[optB88-vdW] Zr₂PdSi₂ in Immm, orthorhombic, uniaxial strain ∥ [010]: +3%, transverse dimensions constant: electronic DOS in a window of about ±0.2 eV centered on the Fermi energy = 0.693 states/eV per atom
[rev-vdW-DF2] BrI in F-43m, cubic: electronic DOS in a window of about ±0.2 eV centered on the Fermi energy = 2.596 states/eV per atom, average Fermi velocity = 2.097 10⁵ m/s, E − E(Cmcm) = 642.0 meV/atom
[MS-B86bl] TaNbPdTe₆ in Cm, monoclinic: electronic DOS in a window of about ±0.2 eV centered on the Fermi energy = 0.290 states/eV per atom
[LDA] V₃Se₂Te₄ in P3m1, trigonal, using the Mo₃Se₂Te₄ cell parameters (remark: doubtful: the smearing may have much effect on the result): electronic DOS in a window of about ±0.2 eV centered on the Fermi energy = 1.066 states/eV per atom, spin polarization near E_F = -8.07 %, max. atomic spin moment m_s = 0.589 μ_B
[LDA (VWN)] TiMnPt2 in P4/mmm, on the lattice of ZrMnPt2: electronic DOS in a window of about ±0.2 eV centered on the Fermi energy = 0.727 states/eV per atom, average Fermi velocity = 3.280 10⁵ m/s, spin polarization near E_F = -65.96 %, max. atomic spin moment m_s = 3.127 μ_B
[HSE06] L12 TiIr₃ in Pm-3m, cubic, at 6 GPa: electronic DOS in a window of about ±0.2 eV centered on the Fermi energy = 0.477 states/eV per atom, average Fermi velocity = 5.841 10⁵ m/s
[WC] Rb₂Au₆SnPb in R3m, rhombohedral: electronic DOS in a window of about ±0.2 eV centered on the Fermi energy = 0.177 states/eV per atom
[LDA] Zr5Ru4Co in P4/mmm (remark: doubtful): electronic DOS in a window of about ±0.2 eV centered on the Fermi energy = 0.495 states/eV per atom